compound & space group & system & functional & remark & change in relaxed cleavage energy per palladium atom (energy of segregation from the crystal to the cleaved surface, negative means embrittlement) [eV] & relative change in relaxed work of separation with respect to the pure crystal [%] & Griffith work of fracture after relaxation (both fracture surfaces together) [J m-2] \\
\hline
CoSi2 & Fm-3m, No. 225 & (111) cleavage through a layer of substitutional Pd on Co sites, fluorite (C1) structure, 2.05 Pd atoms/nm², i.e. 1 per 4 primitive cells of the cleavage plane, no net charge in the cell, fracture between atomic planes separated by 1.53 Å, both surfaces terminated by Si & r2SCAN+rVV10 on r2SCAN geometries & not checked against measurements & -0.66 & -5.7 & 3.62 \\